Calculated properties

When Br2HK (No. 166) is calculated with HSE06, the computed energy band gap is 5.60 eV.
We ran PBEsol on Ag5Al4 (No. 71) and found that its computed energy band gap is 0.00 eV.
We ran rev-vdW-DF2 on C12H18P2O5 (P1) (at 1.5 GPa) and found that its computed energy band gap is 1.20 eV.
When LaClAt2 (R3m) (+2% biaxial strain in the (0001) plane) is calculated with HSE06+D3, the computed energy band gap is 2.81 eV.